Calculated properties

crystal & symmetry & system & theory & remark & theoretical band gap [eV] & experiment \\
\hline
ZnAg$_{2}$Sc$_{3}$ & P4/mmm & with the lattice vectors of Sc$_{3}$Cu$_{2}$Zn & DFT (LDA) & - & 0.00 & - \\
TiGa$_{3}$AlO$_{8}$ & Cm & - & DFT (LDA) & - & 2.50 & - \\
NaCs$_{2}$SbBr$_{6}$ & Fm$\bar{3}$m & - & sX-LDA & - & 2.84 & - \\
Sr2Ir2AlSi & P4mm & - & TM & - & 0.00 & - \\
Sc3Y2GaN6 & P3m1 & on the lattice of Sc3In2GaN6 & HISS & - & 3.77 & - \\
IrRuO4 & Cmmm & 1 + 1 superlattice & HISS & - & 0.00 & - \\
In$_{3}$ZnAg$_{4}$La$_{2}$ & Amm2 & under +2.25% shear between [100] and [010] & hybrid DFT (HSE06) & - & 0.00 & - \\
alpha-SnS & - & +2% [001] uniaxial strain, lateral dimensions fixed & hybrid DFT (HSE06) & - & 1.50 & unstrained SnS (Pnma): band gap = 1.06 eV (single crystal, 300 K, indirect, XPS and IPES) \\
In$_{3}$BN$_{2}$P$_{2}$ & P$\bar{4}$m2 & (001) biaxial strain, ε$_{∥}$ = +1.5%, ε$_{⊥}$ = 0 & TM & - & 0.00 & - \\
KAgPo & P4/nmm & - & SOGGA & - & 0.00 & - \\
Sn$_{2}$Co & I4/mcm & -1.2% uniaxial deformation along [100] & hybrid DFT (HSE06) & - & 0.00 & - \\
TiLuNO$_{2}$ & I2$_{1}$2$_{1}$2$_{1}$ & with the lattice vectors of LaTiNO$_{2}$ & hybrid DFT (HSE06) & - & 2.48 & - \\
ThNBr & P4/nmm & -1.5% biaxial strain in the (001) plane, other dimensions held & hybrid DFT (HSE06) & doubtful: it relaxed to a cell whose proportions differ from the given one's by over 8% & 3.71 & - \\
Ga$_{2}$InBP$_{4}$ & R3m & - & GW (G₀W₀@r2SCAN) & - & 0.92 & - \\
Pd$_{2}$YLa & P4/mmm & with the lattice vectors of LaYAg$_{2}$ & r2SCAN+SOC & - & 0.00 & - \\
AlB2-type ScB$_{2}$ & P6/mmm & - & TM & - & 0.00 & band gap = 0 eV (a metal, no gap) \\
Heusler Co$_{2}$TiGe & - & - & hybrid DFT (HSE06) & doubtful & 0.00 & - \\
Ga2O3 & C2/m & - & hybrid DFT (HSE06) & - & 3.01 & Ga2O3 (monoclinic, C2/m): band gap = 4.9 eV \\
HfZrCoNi & Amm2 & -1% biaxial strain in the (001) plane & AM05 & - & 0.00 & - \\
NbAlO$_{4}$ & P2/c & - & hybrid DFT (HSE06) & - & 4.75 & - \\
L12 PtNi3 & Pm-3m & +0.5% biaxial strain in the (001) plane & DFT (LDA) & - & 0.00 & - \\
AlCo$_{2}$Fe$_{2}$ & R$\bar{3}$m & - & PBEsol+SOC & - & 0.00 & - \\
In$_{2}$Lu$_{6}$O & Fm$\bar{3}$m & - & DFT (PBEsol) & - & 0.00 & - \\
Sr$_{5}$BaS$_{2}$Se$_{4}$ & Cm & - & hybrid DFT (HSE06) & - & 3.06 & - \\